## gas-phase reaction CoCp(CO)(NMe3) → CoCp(NMe3) + CO
PBE0-D3(BJ) results
remark: this method missed its lab check; a ground state's spin is unsure
bond dissociation enthalpy, ΔH_298: 129.7 kJ/mol
molar reaction entropy Δ_rS_m at 298 K and 1 bar: 149 J/(mol K)

## gas-phase reaction GeMe4 → GeMe3 + Me
ωB97M-V//PBE0-D3(BJ) results
bond dissociation enthalpy, ΔH_298: 337.6 kJ/mol
ΔrG (298 K, 1 bar): 286 kJ/mol
ΔrG (500 K, 1 bar): 251 kJ/mol
ΔrG (700 K, 1 bar): 216 kJ/mol

## gas-phase reaction GaHCl2 → GaCl2 + H
PBE0-D3(BJ) results
remark: not checked against measurements
bond dissociation enthalpy, ΔH_298: 310.5 kJ/mol
molar reaction entropy Δ_rS_m at 298 K and 1 bar: 117 J/(mol K)

## gas-phase reaction Sc(OSiMe3)3 → Sc(OSiMe3)2 + OSiMe3
ωB97M(2)//PBE0-D3(BJ) results
remark: not checked against measurements
bond dissociation enthalpy, ΔH_298: 551.8 kJ/mol

## gas-phase reaction NbF4Cl → NbF4 + Cl
r²SCAN-D4//PBE0-D3(BJ) results
remark: not checked against measurements
bond dissociation enthalpy, ΔH_298: 377.7 kJ/mol

## the gas-phase reaction SnCl2(thf) → SnCl2 + THF, thf: tetrahydrofuran
r²SCAN-D4//PBE0-D3(BJ) results
remark: not checked against measurements
bond dissociation enthalpy, ΔH_298: 83.5 kJ/mol

## gas-phase reaction Al(iPr)Cl2 → AlCl2 + iPr
PBE0-D3(BJ) results
remark: not checked against measurements
bond dissociation enthalpy, ΔH_298: 288.3 kJ/mol
molar reaction entropy Δ_rS_m at 298 K and 1 bar: 179 J/(mol K)

## the gas-phase reaction Zr(NH2)3(NMe2) → Zr(NH2)3 + NMe2
ωB97M(2)//PBE0-D3(BJ) results
remark: not checked against measurements
bond dissociation enthalpy, ΔH_298: 366.6 kJ/mol